DFT results

## cubic MgTiIrGa (space group F4̄3m)
HSE06 results
calculated smallest direct gap: 1.777 eV

## tetragonal CsKHgO₂ (space group I4mm), in the unit cell of CsRbHgO₂
HSE06 results
calculated band-gap energy: 3.42 eV